First-principles data

We ran transition-state theory on r2SCAN+rVV10 (no better than guessing on published processes) on the initial uptake of bis(ethylcyclopentadienyl)ruthenium after the inhibitor bis(dimethylamino)dimethylsilane (100 Pa; a full layer wherever it stays) on bare Ru(0001) against SiOCH (modelled by methylated amorphous SiO2 with 2.8 Si-CH3 and 1.4 OH per nm²) (precursor gas at 10 Pa) (remark: this method missed its lab check on sticking probabilities; first steps on ideal surfaces, not a film's selectivity; one patch of a glass that a learned potential made; the slab may have a lower form; this approach missed its lab check on selectivity; uptake on Ru(0001) is rough; uptake on SiOCH may be too high) and found that its log10 of the uptake selectivity for Ru(0001) over SiOCH (ratio of rates) at 150 °C is 23.3, its log10 of the uptake selectivity for Ru(0001) over SiOCH (ratio of rates) at 250 °C is 17.7 and its log10 of the uptake selectivity for Ru(0001) over SiOCH (ratio of rates) at 350 °C is 14.1.